DFT results

We ran a learned potential, in random cells that it relaxed and DFT didn't on AuInMg (space group F4̄3m, no. 216) (pair: In Mg) and found that its ordering energy by a learned potential, in cells that it relaxed and DFT didn't is 37 meV per atom. When CoIrMnSi (space group F4̄3m, no. 216) (pair: Co Ir) is calculated with a learned potential, in random cells that it relaxed and DFT didn't, the ordering energy by a learned potential, in cells that it relaxed and DFT didn't is 15 meV per atom. We ran a learned potential, in random cells that it relaxed and DFT didn't on tetragonal spinel MnO₄V₂ (space group I4₁/a, no. 88) (pair: Mn V) and found that its ordering energy by a learned potential, in cells that it relaxed and DFT didn't is 89 meV per atom.